TiZrHfPb₃O₉ (space group Cm, monoclinic)
functional: WC
remark: doubtful: it includes the strain energy of another functional's geometry
ΔE_mix vs. Cm Pb₃Zr₂TiO₉ and Cm Pb₃Hf₂TiO₉: 0.278 meV/atom